Computed values

dissociation of AlCl3(AsH3) into AlCl2(AsH3) and Cl in the gas phase
functional: r2SCAN-D4//ωB97X-D3(BJ)
remark: not checked against measurements
bond dissociation energy at 0 K: 5.05 eV

the gas-phase dissociative electron attachment e⁻ + PHEt → PEt⁻ + H
functional: ωB97M-V//ωB97X-D3(BJ)
remark: not checked against measurements
thermochemical threshold energy at 0 K: 2.49 eV

Pd$_{5}$InP (space group P4/mmm), crystal structure from r2SCAN
functional: HSE06 + Boltzmann transport with a constant relaxation time
remark: the same calculation in r2SCAN missed its lab check on Hall coefficients for a constant mean free path; a component's sign depends on the scattering that is assumed
ordinary weak-field Hall coefficient at 295 K (negative if electron-like) (field along a): 2.44 ×10⁻¹⁰ m³/C
ordinary weak-field Hall coefficient at 295 K (negative if electron-like) (field along c): 4.62 ×10⁻¹⁰ m³/C
ordinary weak-field Hall coefficient at 295 K (negative if electron-like) (averaged over directions): 3.16 ×10⁻¹⁰ m³/C

dissociative electron ionisation of an isolated LuOCl molecule into LuO⁺, atomic chlorine and 2 outgoing electrons
functional: B2GP-PLYP-D3(BJ)//ωB97X-D3(BJ)
remark: not checked against measurements
thermochemical threshold energy at 0 K: 11.17 eV

gaseous Rh(NH2)3, name: triamidorhodium
functional: r2SCAN-D4//ωB97X-D3(BJ)
remark: not checked against measurements
vertical ionization energy: 7.57 eV
adiabatic ionization energy: 7.60 eV
adiabatic electron affinity: 0.47 eV
anion vertical detachment energy: 1.40 eV

monoclinic Ga$_{2}$O$_{3}$, substitutional Ir impurity at the Ga site, 4i lattice site, nearest-neighbour shell of 6 O atoms, mean separation 2.00 Å
functional: DD-RSH-CAM
emission width at 300 K (hole capture at charge 0): 0.62 eV

LuRu (space group Pm-3m)
functional: r2SCAN
remark: not checked against measurements
electron-phonon coupling constant λ: 0.361
transport electron-phonon coupling constant λ_tr: 0.337
logarithmic average phonon energy ω_log: 12.9 meV

reaction of Ni(tmeda)Cl$_{2}$* with Al(CH$_{3}$)$_{2}$* to form Ni(tmeda)Cl* and Al(CH$_{3}$)$_{2}$Cl* on Al/Ni-terminated NiAl(110), tmeda: tetramethylethylenediamine
functional: harmonic transition-state theory on r2SCAN+rVV10//rev-vdW-DF2
remark: the same calculation in rev-vdW-DF2 missed its lab check on barriers; only an estimate, as no saddle converged; further bonds break past the saddle
log10 of the forward rate constant in s⁻¹ (200 °C, per site at unit coverages): 10.7
log10 of the forward rate constant in s⁻¹ (300 °C, per site at unit coverages): 10.8
log10 of the forward rate constant in s⁻¹ (400 °C, per site at unit coverages): 10.8
log10 of the backward rate constant in s⁻¹ (300 °C, per site at unit coverages): 5.6

OH-terminated amorphous SiO$_{2}$ (4.1 OH nm⁻²), band of the C-C stretch of CH bonded to two C and Hf (mixed with the skeletal bend at Hf bonded to five C, two N and O; the lower in wavenumber of 2 such; one mode per cell) at the reacting site before the step O-H* + O-Hf(C5H5)(NMe2)2* → (O)2Hf(C5H5)(NMe2)* + HNMe2 (earlier: HfCp(NMe2)3 binds at O-H and loses NMe2 as HNMe2), 1.5 nm² surface cell
functional: r2SCAN+rVV10
remark: one small patch, and a learned potential made the glass
mean length of the stretching bonds: 1.416 Å
Cartesian force constant between the bond's two atoms (along the bond): 29.0 eV/Å²
share of the named motion in the band: 64 %

AlMe2Cl adsorbed on hydroxylated monoclinic HfO2(-111), with 2.3 terminal OH and 2.3 bridging OH per nm², coverage 0.76 per nm², intact
functional: RPA@PBEsol//r2SCAN+rVV10
remark: not checked against measurements; counts from the monomer, though the vapour can be largely dimers
adsorption energy (negative if bound): -2.19 eV

a 5-atom Ir cluster on hydroxylated α-Al2O3(0001), with 15.3 bridging OH per nm², unreacted with the surface
functional: r2SCAN+rVV10
remark: this method missed its lab check; the flat form isn't level
energy of the heaped or upright form less the flat-lying form: -1.50 eV

Nb (space group Im-3m), Be on Nb's site at the top of the slip by 1/2[1-11] on (110)
functional: RPBE on r2SCAN geometries
remark: not checked against measurements
segregation energy (on the site nearest the fault plane, negative if bound): -0.148 eV